[HSE06 on r²SCAN geometries] amorphous multicomponent oxide with In, Ga and Zn cations in a mole ratio of 3:1:2, O atom (bonded to 2 In and 2 Zn; 2.73 Å from the defect) at an O vacancy holding one H (charge +1; as H on metal; the missing O was bonded to 4 In; nearest metals In at 2.0 Å, In at 2.3 Å, In at 2.4 Å, In at 2.4 Å and In at 3.4 Å) (remark: such values missed their lab check; a learned potential made the glass; the structure isn't a minimum in HSE06; includes a lasting rearrangement of the glass): ¹⁷O quadrupolar coupling constant C_Q = -1.73 MHz